## Ni₂FeMo [I-4m2]
r²SCAN results
Mo magnetic moment: -0.75 μB
Fe magnetic moment: 2.29 μB

## CsLi2PuBr6 [R3]
r²SCAN+rVV10 results
Pu magnetic moment: 4.81 μB